Calculated properties

Formula; Space group; Theory; Enthalpy of formation [eV per atom]
ZrPtPdZn; F-43m, no. 216; HSE06; -0.9